Calculated properties

| formula | symmetry | system | method | magnetic moment of Mn (on the site nearest the fault plane) [μB] | magnetic moment of Mn (far from the fault) [μB] |
|---|---|---|---|---|---|
| aluminum nitride (AlN) | No. 186 | Al-site Mn at the (112̄0) prism-plane stacking fault, R = 1/2[11̄01], q = -1 | r²SCAN | 4.29 | 4.26 |